Calculated properties

Within r2SCAN+rVV10, monoclinic BaCrCuTe3 in P21/m is found to have a total magnetic moment per atom of 0.0 μB per atom.

Within r2SCAN+rVV10, monoclinic Se6Tl2U3 in C2/m is found to have a total magnetic moment per atom of 0.0 μB per atom.

MgV2O4 in C2/c was studied in r2SCAN+U, where its total magnetic moment per atom equals 0.0 μB per atom.

monoclinic BGd2Re2Si2 in C2/m was studied in r2SCAN meta-GGA, where its total magnetic moment per atom equals 2.0 μB per atom.

Within r2SCAN+U, Ag2ZnNiF6 in P-1 is found to have a total magnetic moment per atom of 0.0 μB per atom.

Within r2SCAN meta-GGA, face-centered cubic Pd is found to have a total magnetic moment per atom of 0.4 μB per atom.

Within r2SCAN+U, tetragonal CuO in I4/m is found to have a total magnetic moment per atom of 0.0 μB per atom.

Within r2SCAN+U, pyrochlore F6Hg2Mn2S is found to have a total magnetic moment per atom of 0.0 μB per atom.

monoclinic CrRbSnTe3 in P21/m was studied in r2SCAN+rVV10, where its total magnetic moment per atom equals 0.5 μB per atom.

Within r2SCAN meta-GGA, orthorhombic Si3Y4Zn in Pmm2 is found to have a total magnetic moment per atom of 0.1 μB per atom.

monoclinic Ni3SnTe5 in P2/m was studied in r2SCAN meta-GGA, where its total magnetic moment per atom equals 0.0 μB per atom.

monoclinic CoPdPt in C2/m was studied in r2SCAN meta-GGA, where its total magnetic moment per atom equals 0.9 μB per atom.

cubic Fe4HfW in F-43m was studied in r2SCAN meta-GGA, where its total magnetic moment per atom equals 1.5 μB per atom.

rhombohedral Br8Mn3Na2 in R-3m was studied in r2SCAN+U+rVV10, where its total magnetic moment per atom equals 0.0 μB per atom.

Within r2SCAN meta-GGA, double perovskite O6RuSr2Yb is found to have a total magnetic moment per atom of 0.0 μB per atom.

triclinic CrGe2La6Se14 in P1 was studied in r2SCAN+rVV10, where its total magnetic moment per atom equals 0.2 μB per atom.

Within r2SCAN meta-GGA, orthorhombic Ca2Mg2Y in Cmmm is found to have a total magnetic moment per atom of 0.1 μB per atom.

Within r2SCAN meta-GGA, monoclinic CoGa2Zr2 in C2/m is found to have a total magnetic moment per atom of 0.0 μB per atom.

cubic Ba2O6PdTa in Fm-3m was studied in r2SCAN meta-GGA, where its total magnetic moment per atom equals 0.0 μB per atom.

Within r2SCAN meta-GGA, hexagonal MnSb2Sc3Zr3 in P-62m is found to have a total magnetic moment per atom of 0.1 μB per atom.

Within r2SCAN+U, MnCrGeO6 in P42nm is found to have a total magnetic moment per atom of 0.0 μB per atom.

Within r2SCAN meta-GGA, orthorhombic BaLiN4Pu2 in Cmcm is found to have a total magnetic moment per atom of 0.9 μB per atom.

rhombohedral CY3 in R-3m was studied in r2SCAN meta-GGA, where its total magnetic moment per atom equals 0.2 μB per atom.

TlMnVCl6 in C2 was studied in r2SCAN+U+rVV10, where its total magnetic moment per atom equals 0.8 μB per atom.